Simulation summary

crystal, symmetry, case, functional, remark, "transverse orbital magnetoresistance Δρ/ρ (averaged over three axes, with field times mean free path at 100 T nm) [%]", "transverse orbital magnetoresistance Δρ/ρ (averaged over three axes, with field times mean free path at 1000 T nm) [%]", "longitudinal orbital magnetoresistance Δρ/ρ (averaged over three axes, with field times mean free path at 100 T nm) [%]", "longitudinal orbital magnetoresistance Δρ/ρ (averaged over three axes, with field times mean free path at 1000 T nm) [%]"
YNiGa4, Cmcm, "at the r2SCAN equilibrium geometry, lattice constants ordered a < c < b", r2SCAN + Boltzmann transport with a constant mean free path, not checked against measurements, 2.6, 52, 1.3, 20
YNiGa2, Cmcm, "at the r2SCAN equilibrium geometry, lattice constants ordered a < c < b", r2SCAN + SOC + Boltzmann transport with a constant mean free path, not checked against measurements, 1.3, 30, 0.24, 6.4